BiRb₃O₃ [No. 198] by an independent-particle absorption spectrum (r2SCAN, shifted to HSE06's gap) -> calculated energy of the absorption threshold above the fundamental gap 0.00 eV, double refraction for 589 nm light 0.000, n(589 nm) 1.84